DFT results

Compound & Case & Theory & Remark & Zero-point correction to the activation barrier (from the adsorbed state) [eV] & Zero-point correction to the transition-state energy (relative to the separated reactants) [eV] & Zero-point correction to the reaction energy (from the separated reactants to the separated products) [eV] \\
\hline
α-cristobalite SiO$_2$(101) slab with 4.9 single Si–OH groups per square nanometer of surface & reaction Zr-O-H* + TiCl4 → Zr-O-TiCl3* + HCl (next cycle's ligand exchange; following O-H* + ZrCl4 → O-ZrCl3* + HCl and then O-ZrCl3* + H2O → O-ZrCl2(OH)* + HCl and then O-ZrCl2(OH)* + H2O → O-ZrCl(OH)2* + HCl and then O-ZrCl(OH)2* + H2O → O-Zr(OH)3* + HCl; the grafted Zr is bonded to one O and one OH of the surface), periodic cell with a 1.63 nm² cross section & r²SCAN+rVV10 & other bonds change too & -0.12 & -0.11 & -0.10 \\